a-Si3N4 surface bearing 4.3 NH2 groups and 4.3 NH groups per nm², MoCl5 adsorbed on a full inhibitor layer of benzenethiol (bound by PhSH + NH2* → C6H5S* + NH3; 3.4 per nm²), less one molecule per cell,, 1.16 nm² periodic slab model by r²SCAN+rVV10 (remark: one patch of a glass that a learned potential made; the slab has a lower form) -> closest Mo···N contact, Mo of the molecule to N of the surface 2.32 Å, z(Mo, precursor) − z(top heavy atom, undisturbed layer) -0.4 Å, adsorbate net charge from Bader analysis -0.27 e
amorphous InGaZnO4 (cooled at 3 K/ps), Ga atom (bonded to 4 O; 1.95 Å from the defect) at an O vacancy (charge +2; the missing O was bonded to 2 Ga and 1 Zn; nearest metals Ga at 1.9 Å, Ga at 2.0 Å, Zn at 2.7 Å, Zn at 2.8 Å and Zn at 3.2 Å) by r²SCAN (remark: not checked against measurements; a learned potential made the glass; without the cell's charged background, about 0.2 eV higher per unit of positive charge; with the core hole its sign may differ) -> Ga 1s binding energy shift without final-state effects, relative to the Ga average in the defect-free film 0.41 eV, Ga 1s BE shift (initial state only, same atom, defective minus pristine) 0.25 eV
α-cristobalite SiO2(101) with 4.9 single silanols per nm², reaction O-MoCl4* + AlEt3 → O-MoEtCl3* + AlEt2Cl (ligand swap with a co-reactant; following O-H* + MoCl5 → O-MoCl4* + HCl; the grafted Mo is bonded to one O of the surface), 1.63 nm² cell by r²SCAN+rVV10 -> zero-point vibrational energy (ZPVE) correction to the adsorption energy of the reactant before it reacts 0.01 eV, zero-point energy correction to the reaction energy from the separated reactants to the separated products 0.03 eV
monoclinic HfO2 [P21/c], Ta on Hf's site, net spin 0 μB at charge +1 and 1 μB at charge 0 by r²SCAN (remark: such values missed their lab check) -> Franck–Condon relaxation energy in charge state +1 after a vertical transition from charge state 0 0.80 eV, Huang–Rhys factor on the q = +1 potential energy surface, starting from the q = 0 structure 14, effective vibrational quantum ħΩ at charge +1 along the generalized coordinate Q between charge states +1 and 0 48 meV, effective vibrational quantum ħΩ at charge 0 along the generalized coordinate Q between charge states +1 and 0 45 meV
gas-phase reaction LaCl2(SMe) → LaCl2 + SMe by a collision-limit estimate on r²SCAN-D4//PBE0-D3(BJ) (remark: not checked against measurements) -> maximum possible log10 k∞ at 200 °C, k∞ in s⁻¹ -21.6, maximum possible log10 k∞ at 300 °C, k∞ in s⁻¹ -14.7, maximum possible log10 k∞ at 400 °C, k∞ in s⁻¹ -9.8
loss of one F atom from adsorbed RhF6 to the Rh(111) surface, leaving RhF5* and F* by optB88-vdW//rev-vdW-DF2 (remark: the same calculation in rev-vdW-DF2 missed its lab check) -> forward barrier E_a,fwd, referenced to the adsorbed reactant 0.30 eV, apparent activation barrier, referenced to the gas-phase reactant -4.01 eV
polar orthorhombic (Pca2_1) ZrO2, La on 3.12% of cation sites, Al on 3.12% of cation sites, compensating O vacancies on 1.56% of O sites, stress-free, one Zr30LaAlO63 SQS, monodomain, 1 = long axis, 3 = polarization direction with fluorite as the nonpolar reference by r²SCAN+rVV10 (remark: not checked against measurements) -> d33 -3.6 pm/V, d31 -1.5 pm/V, d32 -4.3 pm/V, d15 -2.4 pm/V, d24 7.0 pm/V, thin-film piezoelectric coefficient d33,f along c, substrate-clamped -5.46 pm/V
H2S adsorbate on a bare β-Mo2N(001) slab, molecular adsorbate, areal density 0.69 nm⁻² by rev-vdW-DF2 (remark: the surface is metastable, as it has a lower form; at best metastable, as a reacted form is lower in r2SCAN+rVV10; a bond of the surface opens) -> shortest adsorbate–surface S–Mo distance 2.50 Å
zinc-blende boron monoarsenide, beryllium on the boron site (BeB), N_defect = 1e20 cm^-3, charge state -1, free-carrier scattering omitted by r²SCAN + T-matrix and Boltzmann transport (remark: this method missed its lab check on dopants that give free carriers) -> ⟨τ_ph-def⁻¹⟩ at 1.5 THz 0.057 ns⁻¹, ⟨τ_ph-def⁻¹⟩ at 2 THz 0.19 ns⁻¹, ⟨τ_ph-def⁻¹⟩ at 3 THz 1.2 ns⁻¹, ⟨τ_ph-def⁻¹⟩ at 4 THz 8.7 ns⁻¹, ⟨τ_ph-def⁻¹⟩ at 6 THz 29 ns⁻¹, ⟨τ_ph-def⁻¹⟩ at 8 THz 21 ns⁻¹
Cu2O (red copper oxide) [Pn-3m], nitrogen-nitrogen pair (NO–NO), charge -1, D2d symmetry, local vibrational mode: the highest of 3, 2-fold degenerate by r²SCAN (remark: its lab check passed, but had no case like this; a nearby empty level may soften the modes too much) -> harmonic isotopic shift on replacing both ¹⁴N atoms of the defect with ¹⁵N -18.4 cm^-1
elementary step SiHCl* → SiH* + Cl* on the Si-terminated (210) surface of HfSi (cell with b < c < a) by RPBE//rev-vdW-DF2 (remark: not checked against measurements) -> reaction energy for separately adsorbed reactants and products -0.19 eV
clean Ru(0001) surface after uptake of 15.9 F atoms/nm², reaction HF(g) → F(surface) + 1/2 H2(g), in-plane supercell area: 0.76 nm2 by r²SCAN+rVV10 (remark: this method missed its lab check) -> mean reaction energy between zero coverage and this coverage -0.12 eV
alpha-gallium mononitride, interstitial boron (B_i), +3 charge state, excluding phonon scattering by free carriers, isotropic average by PBEsol (partly with r²SCAN force constants) + T-matrix and Boltzmann transport (remark: the same calculation in r2SCAN missed its lab check on dopants that give free carriers; the defect's scattering is probably a little low; from a small supercell, whose images affect the defect strongly; rough, as an atom is too loosely held to be harmonic; the force constants are rough) -> 300 K lattice thermal conductivity at a defect density of 1E17 cm-3 221 W/(m·K), phonon heat conductivity for 1 × 10¹⁸ defects per cubic centimetre at 300 K 200 W/(m·K), phononic thermal conductivity at 300 K with 1 × 10¹⁹ defects per cubic centimetre 132 W/(m·K), lattice thermal conductivity κ_L (300 K, 1e20 defects/cm³) 45.3 W/(m·K)
diamond cubic elemental silicon, interstitial copper (Cu_i), total spin moment of 0 μB in the +1 charge state and 1 μB in the 0 charge state by HSE (remark: depends on the cell's size; such energies were too low in their lab check) -> vertical emission energy for radiative electron capture at charge state +1 0.09 eV, Franck-Condon photoionization energy for electron release from charge 0 0.11 eV, photon energy of vertical emission on hole capture at charge 0, if radiative 1.03 eV, E_abs for hole photoemission to the valence band from q = +1 (vertical) 1.05 eV
Cl + Tl system (two neutral atoms in free space), lowest electronic state found, classical scattering, repulsive part of the potential, Tl projectile on a stationary Cl target, lab-frame energy by scalar-relativistic r²SCAN (remark: not checked against measurements) -> elastic stopping cross section at 677 eV 768 eV Å², elastic stopping cross section at 2030 eV 1420 eV Å², elastic stopping cross section at 6765 eV 2560 eV Å², elastic stopping cross section at 20296 eV 3930 eV Å²
AlHI2(ads) on Mo(110) by detailed balance with unit sticking on RPBE//rev-vdW-DF2 (remark: the same calculation in rev-vdW-DF2 missed its lab check on binding energies; a bond is so stretched that an adsorbate may be little more than its pieces; some starts fell apart, so it may be short-lived) -> log10 k_des (s⁻¹) at 200 °C -12.3, log10 k_des (s⁻¹) at 300 °C -7.2, log10 k_des (s⁻¹) at 400 °C -3.7